Computed values

monoclinic Ba2AmMoO6 [C2/m] was studied in r2SCAN+U, where its formation energy equals -2.90 eV atom⁻¹.

monoclinic Li2SrNpSe4 [P2/m] was studied in r2SCAN meta-GGA, where its cell volume per atom equals 25.1 Å^3/atom.

Within r2SCAN meta-GGA, tetragonal ScZr3Sn2 [P-4m2] is found to have a DOS at E_F with SOC of 0.50 per eV per atom.

Y2Pt4Al3Ge [P-4m2] was studied in r2SCAN meta-GGA, where its abs. cross section per particle volume (small sphere in water, 400–700 nm) equals 22 μm²/μm³ and its abs. cross section per particle volume (small sphere in water, 700–1350 nm) equals 5.3 μm²/μm³.

monoclinic Mn3ICl7 [Cm] was studied in HSE06 hybrid DFT, where its computed E_g (one spin channel) equals 1.92 eV.

Within r2SCAN meta-GGA, Ta2Cr3B4 [P21/c] is found to have a Re(ε) at 633 nm of 1.2 and an ε″(633 nm) of 20.

Within r2SCAN+rVV10 shifted to the HSE06 gap, trigonal SrMg2Br6 [P-31m] is found to have a refractive index for 589 nm light polarised normal to the c axis of 1.84 and a refractive index for 589 nm light polarised parallel to the c-axis of 1.83.

Within r2SCAN meta-GGA, tetragonal Y2Mg [P4/mmm] is found to have a ρλ along the worst axis of 85.3 ×10⁻¹⁶ Ω m² and a charge-current spin polarization P_j of -1 %.

hexagonal KCdSeF [P63mc] was studied in r2SCAN+rVV10, where its V_zz at the K nucleus equals 2.08 ×10²¹ V/m², its EFG asymmetry parameter η at the K site equals 0.00, its magnitude of the K quadrupole coupling constant equals 3.03 MHz, its highest K NQR frequency equals 1.51 MHz, its V_zz at the Cd nucleus equals 3.71 ×10²¹ V/m² and its EFG asymmetry parameter η at the Cd site equals 0.00.

tetragonal Zr2NbIn [P4/mmm] was studied in r2SCAN meta-GGA, where its ε_2 at 0.5 eV excluding the intraband (Drude) term equals 50, its ε_2 at 0.75 eV excluding the intraband (Drude) term equals 35, its ε_2 at 1 eV excluding the intraband (Drude) term equals 30, its ε_2 at 1.25 eV excluding the intraband (Drude) term equals 20, its ε_2 at 1.5 eV excluding the intraband (Drude) term equals 19 and its ε_2 at 2 eV excluding the intraband (Drude) term equals 17.

monoclinic BaSr2VF8 [P2/m] was studied in r2SCAN+U, where its antiferromagnetic ordering temperature equals 0.50 K, its MFA critical temperature T_c equals 2.6 K, its paramagnetic Curie–Weiss temperature equals -2.6 K, its magnon energy bandwidth equals 0.45 meV, its max. magnon speed equals 0.29 km/s and its min. magnon speed equals 0.04 km/s.

Within r2SCAN+rVV10, monoclinic K2Ag2TeSe4 [C2/m] is found to have a Re(ε) at 633 nm of 17 and an ε″(633 nm) of 10.

trigonal RbAgThCl6 [P-31c] was studied in HSE06 hybrid DFT, where its computed E_gap equals 5.28 eV.

cubic Rb2AgFeBr6 [Fm-3m] was studied in r2SCAN+U+rVV10, where its minimum iron–bromine bond distance d_min equals 2.55 angstrom, its minimum silver–bromine bond distance d_min equals 2.76 angstrom and its minimum rubidium–bromine bond distance d_min equals 3.76 angstrom.

trigonal CsLiMnCl6 [P312] was studied in r2SCAN+U+rVV10, where its m_e* in the ab plane equals 8.0 m_0 and its conduction-band effective mass along c equals 11 m_0.

Within r2SCAN meta-GGA, YScSe3 [Pnma] is found to have a density of states effective mass for electrons of 2.2 m_0, an effective density of states at the conduction band edge at 300 K of 8.2e+19 cm⁻³, a CB1–CB2 separation of 0.00 eV, an effective mass (holes) of 0.52 m_0, a density-of-states mass m_d* for holes of 0.70 m_0 and a valence-band effective DOS at 300 K of 1.5e+19 cm⁻³.

Within r2SCAN meta-GGA, monoclinic Ta4V2Si3C3 [C2/c] is found to have a ⟨q_Bader⟩(Ta) of 1.49 e, a ⟨q_Bader⟩(V) of 1.22 e, a ⟨q_Bader⟩(Si) of -0.90 e and a ⟨q_Bader⟩(C) of -1.90 e.

Ce8TiS17 [C2/m] was studied in HSE06 hybrid DFT, where its computed smallest valence-to-conduction band separation at the same k-point equals 0.39 eV.

tetragonal Fe2Pt3Zn [P4/mmm] was studied in r2SCAN meta-GGA, where its plasma energy equals 6.43 eV, its rms band velocity at the Fermi level equals 6.89 ×10⁵ m/s, its ρ·λ equals 9.78 ×10⁻¹⁶ Ω m², its ħω_p,min equals 6.34 eV, its ω_p,max equals 6.47 eV and its resistivity scaling figure of merit ρλ for the best axis equals 8.81 ×10⁻¹⁶ Ω m².

Within r2SCAN+rVV10, trigonal Ca2Bi2Se5 [P-3m1] is found to have a ⟨q_Bader⟩(Ca) of 1.49 e, a ⟨q_Bader⟩(Bi) of 1.14 e and a ⟨q_Bader⟩(Se) of -1.05 e.

tetragonal Sr2Pd3PtZn4 [P-4m2] was studied in r2SCAN meta-GGA, where its DOS at E_F with SOC equals 0.26 per eV per atom.

Rb2CoFeSe4 [Fddd] was studied in r2SCAN+rVV10, where its ρλ along the worst axis equals 147 ×10⁻¹⁶ Ω m² and its charge-current spin polarization P_j equals 100 %.

ScCu5Au6 [Cmmm] was studied in r2SCAN meta-GGA, where its Re(ε) at 633 nm equals -6.9 and its ε″(633 nm) equals 14.

Within r2SCAN+U, triclinic SrV(PO4)2 [P-1] is found to have a V atomic magnetic moment μ(V) of 0.80 μ_B.

monoclinic Fe3Mo5N8 [C2/m] was studied in r2SCAN meta-GGA, where its ρλ along the worst axis equals 159 ×10⁻¹⁶ Ω m².

Within r2SCAN meta-GGA, rhombohedral La2RhAg [R3m] is found to have a density of states at the Fermi energy of 0.48 per eV per atom.

monoclinic HfTi4Bi [C2/m] was studied in r2SCAN meta-GGA, where its average Bader volume of Hf equals 21.2 Å^3, its average Bader volume of Ti equals 16.2 Å^3 and its average Bader volume of Bi equals 29.8 Å^3.

hexagonal Mn2BiTe [P-6m2] was studied in r2SCAN meta-GGA, where its minimum manganese–tellurium bond distance d_min equals 2.88 angstrom and its minimum manganese–bismuth bond distance d_min equals 2.94 angstrom.

cubic Ag3Sn2Si3P6 [I-43m] was studied in r2SCAN meta-GGA, where its bulk elastic modulus equals 76 GPa.

Within r2SCAN meta-GGA, tetragonal CaF2 [P42/mnm] is found to have an energy separation ΔE to the next valence band of 0.12 eV.

Within r2SCAN meta-GGA, NaBiWO4(SeO4) [I-4] is found to have a bulk elastic modulus of 81 GPa.

Within r2SCAN meta-GGA, rhombohedral Fe3GaN [R-3m] is found to have a wavelength of the reflectance dip of 520 nm and a reflectance at the dip minimum of 43 %.